Simulation summary

| Crystal | System | Method | Remark | Result |
|---|---|---|---|---|
| bcc-W(110)/rs-TaN(111)/bcc-W(110) with an Ta-terminated, 11-atomic-layer TaN film | bottom-up layer order, 6:5:6 surface meshes in the common cell, largest strain 1.3%, in-plane misorientation of close-packed rows 19° between layers 1 and 2 and 19° between layers 2 and 3 | r2SCAN | an idealized interface | interlayer spacing between the lower W and the TaN 2.40 Å; nearest-neighbor W-N distance (shortest) across the lower TaN/W interface 3.66 Å; nearest-neighbor W-Ta distance (shortest) across the lower TaN/W interface 2.64 Å |
| bcc W(110) / 3 atomic planes of N-terminated rock-salt TiN(111) / fcc Cu(111) junction | bottom-up layer order, 10:9:12 surface meshes in the common cell, largest strain 2.2%, in-plane misorientation of close-packed rows 0° between layers 1 and 2 and 29° between layers 2 and 3 | r2SCAN | an idealized interface | interlayer separation, TiN to upper copper 1.78 Å; shortest interfacial N-Cu distance, TiN to top Cu 1.95 Å; shortest interfacial Ti-Cu distance, TiN to top Cu 2.82 Å |
| junction with 7 monolayers of bcc W(110) between two fcc Rh(111) electrodes | stacking sequence from the bottom, 6:5:6 surface-cell match, coherency strain at most 2.6%, relative azimuthal rotation of close-packed rows between neighbours 19° then 19°, twin relationship between the leads | r2SCAN | an idealized interface | interlayer separation d (W/upper Rh) 2.24 Å; minimum W–Rh distance between the W and the top Rh 2.44 Å |
| fcc Rh(111) / 6 atomic planes of Ta-terminated anti-CdI2-type Ta2N(0001) / fcc Rh(111) junction | stacking sequence from the bottom, 4:3:4 surface-cell match, coherency strain at most 0.6%, relative azimuthal rotation of close-packed rows between neighbours 30° then 30°, untwinned leads of identical orientation | r2SCAN | an idealized interface | interlayer separation, Ta2N to upper rhodium 2.18 Å; shortest interfacial N-Rh distance, Ta2N to top Rh 3.49 Å; shortest interfacial Ta-Rh distance, Ta2N to top Rh 2.43 Å |
| the hcp Ru(0001) / 7 atomic planes of Ta-terminated rock-salt TaN(111) / fcc Cu(111) junction | listed from the bottom up, matched at 12:9:13 surface cells, strained by up to 1.4%, each crystal's close-packed rows turned from the last one's by 30° then 14° | r2SCAN | an idealized interface; a lower structure may exist | interlayer separation, TaN to upper copper 2.19 Å; shortest interfacial N-Cu distance, TaN to top Cu 3.40 Å; shortest interfacial Ta-Cu distance, TaN to top Cu 2.46 Å |
| the Al-terminated θ-CuAl2(110) / 4 atomic planes of Mo2N (fcc metal with ordered N in half of its octahedral holes)(001) / Al-terminated θ-CuAl2(110) junction | listed from the bottom up, matched at 5:6:5 surface cells, strained by up to 3.2%, each crystal's close-packed rows turned from the last one's by 16° then 16° | r2SCAN | an idealized interface; a lower structure may exist | interplanar spacing across the interface between the lower CuAl2 and the Mo2N 2.02 Å; closest Al-N approach between the lower CuAl2 and the Mo2N 2.03 Å; closest Al-Mo approach between the lower CuAl2 and the Mo2N 2.58 Å; closest Cu-N approach between the lower CuAl2 and the Mo2N 2.70 Å; closest Cu-Mo approach between the lower CuAl2 and the Mo2N 2.65 Å |
| fcc Ir(111)/TiN(111)/fcc Ir(111) junction with 7 atomic layers of N-terminated rock-salt TiN | stacking sequence from the bottom, 16:13:16 surface-cell match, coherency strain at most 0.5%, relative azimuthal rotation of close-packed rows between neighbours 14° then 14°, twin relationship between the leads | r2SCAN | an idealized interface; a lower structure may exist | interlayer spacing between the lower Ir and the TiN 1.88 Å; nearest-neighbor Ir-N distance (shortest) across the lower TiN/Ir interface 1.99 Å; nearest-neighbor Ir-Ti distance (shortest) across the lower TiN/Ir interface 2.89 Å |
| the bcc Mo(110) / 1 atomic plane of hcp Ru(0001) / bcc Mo(110) junction | listed from the bottom up, matched at 14:15:14 surface cells, strained by up to 1.8%, each crystal's close-packed rows turned from the last one's by 11° then 11° | r2SCAN | an idealized interface; a layer is distorted or partly rebuilt | d_interlayer (bottom Mo/Ru) 2.19 Å; closest Mo–Ru contact between the ruthenium layer and the molybdenum below it 2.47 Å |
| CsCl-type NiAl(110) / Ta-terminated rock-salt TaN(111) (7 atomic planes) / CsCl-type NiAl(110) junction | bottom-up layer order, 8:11:8 surface meshes in the common cell, largest strain 2.4%, in-plane misorientation of close-packed rows 8° between layers 1 and 2 and 8° between layers 2 and 3 | r2SCAN | an idealized interface | interplanar spacing across the interface between the lower NiAl and the TaN 2.28 Å; closest Al-N approach between the lower NiAl and the TaN 3.59 Å; closest Al-Ta approach between the lower NiAl and the TaN 2.64 Å; closest Ni-N approach between the lower NiAl and the TaN 3.43 Å; closest Ni-Ta approach between the lower NiAl and the TaN 2.47 Å |
| fcc Cu(111) / 4 atomic planes of bcc Ta(110) / hcp Ru(0001) junction | bottom-up layer order, 25:18:22 surface meshes in the common cell, largest strain 1.4%, in-plane misorientation of close-packed rows 10° between layers 1 and 2 and 5° between layers 2 and 3 | r2SCAN | an idealized interface | interlayer separation d (Ta/upper Ru) 2.29 Å; minimum Ta–Ru distance between the Ta and the top Ru 2.57 Å |
| the CsCl-type NiAl(110) / C11b WSi2(110) junction | listed from the bottom up, matched at 8:5 surface cells, strained by up to 1.6%, each crystal's close-packed rows turned from the last one's by 24° | r2SCAN | an idealized interface | interlayer spacing (between the lower NiAl and the upper WSi2) 2.20 Å; min. interfacial d(Al-Si) (bottom NiAl to top WSi2) 2.67 Å; min. interfacial d(Al-W) (bottom NiAl to top WSi2) 2.56 Å; min. interfacial d(Ni-Si) (bottom NiAl to top WSi2) 2.26 Å; min. interfacial d(Ni-W) (bottom NiAl to top WSi2) 2.96 Å |
| fcc Rh(111)/TaN(111)/fcc Rh(111) junction with 3 atomic layers of Ta-terminated rock-salt TaN | stacking sequence from the bottom, 4:3:4 surface-cell match, coherency strain at most 0.1%, relative azimuthal rotation of close-packed rows between neighbours 30° then 30°, twin relationship between the leads | r2SCAN | an idealized interface | interlayer separation, TaN to upper rhodium 2.16 Å; shortest interfacial N-Rh distance, TaN to top Rh 3.52 Å; shortest interfacial Ta-Rh distance, TaN to top Rh 2.41 Å |
| the N-terminated rock-salt TaN(111) / L12 Al3Sc(111) junction | listed from the bottom up, matched at 13:4 surface cells, strained by up to 1.6%, each crystal's close-packed rows turned from the last one's by 14° | r2SCAN | an idealized interface; a lower structure may exist | interlayer spacing (between the lower TaN and the upper Al3Sc) 1.51 Å; min. interfacial d(N-Al) (bottom TaN to top Al3Sc) 1.87 Å; min. interfacial d(N-Sc) (bottom TaN to top Al3Sc) 2.12 Å; min. interfacial d(Ta-Al) (bottom TaN to top Al3Sc) 2.86 Å; min. interfacial d(Ta-Sc) (bottom TaN to top Al3Sc) 2.98 Å |
| fcc rhodium (111) junction with a 2-atomic-plane rock-salt TiN(001) liner | stacking sequence from the bottom, 16:11:16 surface-cell match, coherency strain at most 1.6%, relative azimuthal rotation of close-packed rows between neighbours 4° then 4°, untwinned leads of identical orientation | r2SCAN | an idealized interface | interlayer separation, TiN to upper rhodium 2.29 Å; shortest interfacial N-Rh distance, TiN to top Rh 2.21 Å; shortest interfacial Ti-Rh distance, TiN to top Rh 2.36 Å |
| hcp Ru(0001) / Mo-terminated W5Si3-type Mo5Si3(110) junction | listed bottom to top, common cell with 16:3 surface unit cells, peak strain 1.3%, successive crystals' close-packed directions rotated 9° | r2SCAN | an idealized interface; a lower structure may exist | interface interlayer spacing, Ru below, Mo5Si3 above 0.24 Å; shortest cross-interface Ru-Si distance, bottom Ru to top Mo5Si3 2.31 Å; shortest cross-interface Ru-Mo distance, bottom Ru to top Mo5Si3 2.58 Å |
| junction formed by inserting 4 atomic layers of (110)-oriented bcc tantalum between two (110) faces of bcc molybdenum | stack given from the bottom up, maximum strain 3.1%, parallel close-packed rows | r2SCAN | an idealized interface | interlayer separation d (Ta/upper Mo) 2.27 Å; minimum Ta–Mo distance between the Ta and the top Mo 2.77 Å |